First-principles data

crystal  space group  system  method  remark  density of states within about 0.4 eV of the Fermi level [states/eV per atom]
TaWSe2Te2  P3m1  Sb substituting for Te (next to 3 Ta), 1 in 8  PBE+D3(BJ)  doubtful: the average over energy may be far from the value at the Fermi level itself, and can even change the other way  0.417
cubic Al7Mo intermetallic  #200  neutral C_i center, 32 atoms/cell  DFT (PBEsol)  -  0.258
orthorhombic Nb4PbCaBa2O12  #69  -  r2SCAN meta-GGA  -  0.283
orthorhombic TiSe (titanium selenide)  #62  -  r2SCAN meta-GGA  -  0.549